Computed values

[r2SCAN+rVV10] IrIBr6 [C2/m]: hyperbolic bandwidth = 0.42 eV, mean imaginary dielectric constant ε₂ due to interband transitions at wavelengths of 800 to 2500 nm = 4.0
[r²SCAN] ScNi5Si2 [Immm]: hyperbolic bandwidth = 0.00 eV, mean imaginary dielectric constant ε₂ due to interband transitions at wavelengths of 800 to 2500 nm = 48